r2SCAN+D3(BJ) gives monoclinic SnGeSiN4 (space group P21/m, no. 11) an E_form of -0.4 eV/atom.
PBE predicts that tetragonal AuIn2 (space group P4/nmm, no. 129) has an E_form of -0.1 eV/atom. Experimentally, AuIn2 (Fm-3m) has a formation enthalpy of -18 kcal/mol, or -0.26 eV/atom (298.15 K).
PET-OMat-S (machine-learned potential) predicts that a sheet of Ta2SeS3 has an E_form of -1.0 eV/atom.
PBE gives orthorhombic K4Bi2O5 (space group Amm2, no. 38) an E_form of -1.3 eV/atom.